According to SG4, orthorhombic Ti2WMoSe8 [Imm2] has a N(E) within ~0.4 eV of EF of 0.309 states/eV per atom.

According to optB86b-vdW, monoclinic NbWS3Te [Pm] has a N(E) within ~0.4 eV of EF of 0.494 states/eV per atom.

At the HISS level, neutral Ga on the Pd site in rhombohedral PdNi3Ga3Al [R3] (32-atom host supercell) shows a N(E) within ~0.4 eV of EF of 0.145 states/eV per atom.

At the GGA-PBEsol level, a neutral Pd vacancy (next to 7 Ga, 1 Hf and 6 Pd) in HfPd3Ga2 [P-3m1] (36-atom cell) shows a N(E) within ~0.4 eV of EF of 0.455 states/eV per atom.

According to HSE, a neutral Sn interstitial in CuSnSb [P3m1] (27-atom cell) has a N(E) within ~0.4 eV of EF of 0.386 states/eV per atom.

At the HSE level, a Zn-for-In substitution in orthorhombic InSn [Pmmn] (dopant: Zn, 6.25%) shows a N(E) within ~0.4 eV of EF of 0.425 states/eV per atom.

According to r²SCAN, orthorhombic CuSn4 [Ccce] has a N(E) within ~0.4 eV of EF of 0.408 states/eV per atom.

According to r2SCAN+D4, a neutral Au-on-Zn antisite in Mg3Au2Zn2 [Cmmm] (28-atom cell) (remark: doubtful) has a N(E) within ~0.4 eV of EF of 0.252 states/eV per atom.

At the HSE level, a Cd-for-Mg substitution in hexagonal Mg3Y3Cu2Ga [P-62m] (1-in-9 replacement) shows a N(E) within ~0.4 eV of EF of 0.575 states/eV per atom.

According to MS0, a Cd-for-Ni substitution in rhombohedral BiNiF6 [R-3] (1-in-4 replacement) has a N(E) within ~0.4 eV of EF of 0.117 states/eV per atom.

According to r²SCAN, Zn substituting for Cu in Ba2Pd6CuP [R-3m] (1 in 4) has a N(E) within ~0.4 eV of EF of 0.422 states/eV per atom.

At the r²SCAN level, T′-type La326 shows a N(E) within ~0.4 eV of EF of 0.194 states/eV per atom.

According to r²SCAN, neutral Si on the Ta site (5-fold site) in tetragonal Ta2VC2Si [I4mm] (30-atom host supercell) has a N(E) within ~0.4 eV of EF of 0.355 states/eV per atom.

According to OFR2, a Cr-for-W substitution in hexagonal HfWRuC [P-6m2] (1-in-8 replacement) has a N(E) within ~0.4 eV of EF of 0.579 states/eV per atom.

At the GGA-PBEsol level, TaVIrCo2 [Cmmm] shows a N(E) within ~0.4 eV of EF of 0.924 states/eV per atom and a ΔH_mix relative to Ta2IrCo2 (P4/mbm) and V2IrCo2 (P4/mbm) of 29.85 meV per atom.

According to GGA-PBEsol, Ca2Pt2In [C2/c] has a N(E) within ~0.4 eV of EF of 0.386 states/eV per atom.

According to WC, orthorhombic Co5Ni2Ga [Amm2] has a N(E) within ~0.4 eV of EF of 1.052 states/eV per atom, a spin polarization P close to the Fermi level of -57.48 % and a maximum site-projected spin moment of 1.665 μ_B.

At the SCAN level, rhombohedral Ti8C5 [R-3m] shows a N(E) within ~0.4 eV of EF of 0.467 states/eV per atom.

At the r²SCAN level, a Pd-for-Ag substitution in tetragonal Ba4AgZn [P4/mmm] (dopant: Pd, 11.1%) shows a N(E) within ~0.4 eV of EF of 0.983 states/eV per atom.

At the r²SCAN level, trigonal SrPt2Si [P3212] shows a N(E) within ~0.4 eV of EF of 0.357 states/eV per atom.

At the r²SCAN level, Sn substituting for Sb (site 1 of 4) in In3Ga2PSb4 [Imm2] (1 in 12) shows a N(E) within ~0.4 eV of EF of 0.184 states/eV per atom.

According to HISS, Sr substituting for Ba in Ba2AuSb [P4/mmm] (25% Sr) has a N(E) within ~0.4 eV of EF of 0.274 states/eV per atom.

At the mBEEF level, tetragonal Nb4O5 [P42/nmc] (remark: doubtful: a missing or small moment may come from starting with too little spin, or none) shows a N(E) within ~0.4 eV of EF of 0.299 states/eV per atom.

At the r²SCAN level, monoclinic Zr2AuAl2 [C2/m] shows a N(E) within ~0.4 eV of EF of 0.562 states/eV per atom.

At the rSCAN level, neutral Sc on the La site in monoclinic LaScAl4 [C2/m] (36-atom host supercell) shows a N(E) within ~0.4 eV of EF of 0.546 states/eV per atom.

According to vdW-DF3-opt1, the neutral O interstitial in tetragonal ZrPd9Sb2 [P4/mmm] (24-atom host supercell) has a N(E) within ~0.4 eV of EF of 0.436 states/eV per atom.

According to LAK, rock-salt scandium nitride [Fm-3m] has a N(E) within ~0.4 eV of EF of 0.009 states/eV per atom.